Simulation summary

Task: estimate the HSE06+SOC result for electrons in baddeleyite-type scandium oxyfluoride.
Answer: peak thermoelectric power factor per relaxation time at 300 K 17 ×10¹⁰ W/(m K² s), peak thermoelectric power factor per relaxation time at 600 K 32 ×10¹⁰ W/(m K² s) and peak thermoelectric power factor per relaxation time at 900 K 36 ×10¹⁰ W/(m K² s)

Q: What does r2SCAN and r2SCAN+rVV10 give for RbBSe<sub>3</sub> (P2<sub>1</sub>/c)?
A: The low-frequency dielectric constant is 7.